Computed values

[HSE06 ΔSCF on r2SCAN geometries] monoclinic HfO2 (P21/c), Sc on Hf's site next to Sc on Hf's site, charge 0, atom: Sc with 6 O at 2.06 to 2.25 Å, part of the defect (remark: such values missed their lab check, which had only other elements): Sc 2p core-level shift with respect to Sc_Hf in the -1 charge state = 0.31 eV
[HSE06 ΔSCF on r2SCAN geometries] bixbyite Sc2O3, zirconium on the scandium site, charge +1, on the Sc site with 6 O at 2.08 to 2.16 Å, atom: Sc with 6 O at 2.08 to 2.16 Å, 3.3 Å from the defect (remark: such values missed their lab check, which had only other elements): Sc 2p binding energy shift with respect to the corresponding site in the pristine bulk = 0.32 eV, Sc 2p core-level binding energy shift relative to the average over Sc sites in the perfect crystal = 0.41 eV
[PBEsol ΔSCF on r2SCAN geometries] 4H-SiC (P63mc), Sc on Si's site next to interstitial O, 4H polytype, charge -3, on the Si site with 4 C at 1.88 to 1.89 Å, atom: Sc with 1 O at 1.98 Å and 4 C at 2.15 to 2.23 Å, part of the defect (remark: such values missed their lab check, which had only other elements): Sc 2p core-level shift with respect to Sc_Si in the -1 charge state = -0.87 eV
[PBEsol ΔSCF on r2SCAN geometries] monoclinic ZrO2 (P21/c), Sc on Zr's site next to Si on Zr's site, charge -1, atom: Sc with 7 O at 2.06 to 2.33 Å, part of the defect (remark: such values missed their lab check, which had only other elements): Sc 2p core-level shift with respect to Sc_Zr in the -1 charge state = -0.02 eV